DFT results

PBE0-D3(BJ) gives the gas-phase reaction GeH2Cl2 → GeHCl2 + H a Ge-H internuclear distance to the outgoing ligand in the undissociated reactant of 1.519 Å, a total Wiberg-Mayer bond order to the leaving ligand of 0.91, an inverse compliance constant of the breaking bond of 281 N/m, a q_Bader(LG), reactant (LG = leaving group) of -0.29 e and an electronic dissociation energy to unrelaxed fragments of 341 kJ mol⁻¹.